First-principles data

We ran PBE0 on H₂MgO₂ in C2/m (on the lattice of H2MnO2) and found that its calculated band gap is 6.43 eV.
We ran PBE0 on AlAs₃Ga₂ in P3m1 (+1.5% biaxial strain in the (0001) plane) and found that its calculated band gap is 1.83 eV.
When HfZr2SnO8 in Amm2 is calculated with mBJ, the calculated band gap is 4.10 eV.
We ran SCAN on rhenium ditelluride (ReTe₂) in P3̄m1 and found that its calculated band gap is 0.00 eV.
We ran HSE06 hybrid DFT on B₃GaN₂P₂ in Pmm2 (at 2 GPa) and found that its calculated band gap is 1.07 eV.
When TiSnS2Se2 in C2/m is calculated with SCAN, the calculated band gap is 0.00 eV.
Experimentally, unstrained Mo0.5Ru0.5 (alloy) has a band gap of 0 eV (a metal, no gap). When MoRu in P4/mmm (on the lattice of MoCu) is calculated with r2SCAN meta-GGA, the calculated band gap is 0.00 eV.
When SnPbSe2 in R-3m is calculated with HSEsol (remark: doubtful: the step to a band edge, which was taken from another method's bands, may not hold here), the calculated band gap is 0.00 eV.